Calculated properties

* LuCuSn in P6₃mc, after r2SCAN structural relaxation: r2SCAN ballistic conductance per unit area across the (0001) plane 0.0859 ×10¹⁵ S/m², ballistic conductance per unit area across the (101̄0) plane 0.146 ×10¹⁵ S/m², ballistic conductance per unit area across the (112̄0) plane 0.150 ×10¹⁵ S/m², ballistic conductance per unit area across the (101̄1) plane 0.136 ×10¹⁵ S/m²